Crystal; Space group; Case; Functional; Remark; Result
α-PbO2-type TiO2 co-doped with 1 La on Ti sites and 1 Cl on O sites in 16 formula units; -; lowest arrangement found, stress-free; r²SCAN+rVV10; "this method missed its lab check; the rutile cell can't hold a distortion that may lower it; the α-PbO2-type cell is partly reconstructed; these methods wrongly put other TiO2 phases below rutile; the α-PbO2-type cell's phonons weren't tested"; total-energy difference (this phase minus rutile) -43.2 meV per formula unit
fluorinated alpha-Al2O3(0001), 10.2 F/nm²; -; reaction AlCl* + 2 F* → Al vacancy + AlF2Cl(g) at a top Al atom (originally bonded to 3 F and 3 O), in a rebuilt form of the surface, 1.37 nm² cell; rev-vdW-DF2//r²SCAN+rVV10; "not checked against measurements; the surface has many rebuilt forms, and lower ones may exist"; energy required for desorption of the etch product 4.28 eV
a-In-Ga-O (cation ratio In:Ga = 1:5); -; "Ga atom (with a share of the trapped electrons; neighbours O at 1.84, 1.86 and 1.92 Å; nearest metal Ga at 2.42 Å; 2.21 Å from the defect) at an O vacancy (charge 0; the missing O was bonded to 3 Ga; nearest metals Ga at 1.7 Å, Ga at 2.2 Å, Ga at 2.2 Å, Ga at 3.4 Å and Ga at 3.5 Å)"; HSE06 ΔSCF on r²SCAN geometries; "not checked against measurements; a learned potential made the glass; includes a lasting rearrangement of the glass"; core-electron binding energy shift ΔCEBE of Ga 2p from the Ga mean in the defect-free film -0.85 eV
monoclinic ZrO2; P21/c; Ge on Zr's site next to Ti on Zr's site, charge +1, spin 1/2, about C1 symmetry, nucleus: Zr with 7 O at 2.02 to 2.32 Å, 2.23 Å from the atom with the most spin; PBEsol on HSE06 geometries; "a lower, rearranged state exists; the isotropic part is numerically unsure by about 3 MHz; the isotropic part lacks core polarization"; isotropic ⁹¹Zr HFCC 5.62 MHz
aminated monoclinic HfO2(001) (bridging NH2: 3.8 nm⁻², bridging OH: 3.8 nm⁻²); -; "surface O atom (bonded to Hf, and to C of the adsorbate; accepting an H bond from O; 0.6 Å above the adsorbate-free surface's top heavy atom) beside reacted hexafluorobutadiene (split into C4F5 (on O) and F (on Hf)), coverage 0.95 per nm²"; PBEsol ΔSCF on r²SCAN+rVV10 geometries; "its lab check passed, but had no case like this; the surface is metastable, as it has a lower form; other products may be lower"; "BE(O 1s) relative to E_vac of the surface prior to adsorption (single-line experimental calibration) 535.72 eV; ΔE_B(O 1s) relative to the substrate line 0.91 eV"
α-quartz SiO2; -; Zr–Li defect pair (Zr(Si)–Li(i)), net spin 0 μB at charge +1 and 1 μB at charge 0; DD-r²SCAN; -; "mass-weighted atomic displacement between the relaxed +1 and 0 charge states 3.18 amu^½ Å; max. atomic displacement, +1/0 0.26 angstrom"
aqueous equilibrium [Au(SO4)(H2O)]⁻ + SO4²⁻ ⇌ [Au(SO4)2]³⁻ + H2O; -; ligand, in any protonation state: sulfate; PBE0-D3(BJ)/SMD//B3LYP-D4 with no outer waters; "the same calculation in ωB97M-V/SMD missed its lab check; the method's mean absolute error on like measurements is 10.0 log units"; log K for binding at 25 °C 6.0
polar Pca2₁ Hf0.5Zr0.5O2 with cation-site fractions of 6.25% La and 6.25% Ta; -; clamped to the polar phase's (001) plane at -2% biaxial strain, in its own lowest orientation, one quasi-random Hf14Zr14La2Ta2O64 cell; DFT (LDA); not checked against measurements; energy above the polar Pca2_1 film -23.0 meV per formula unit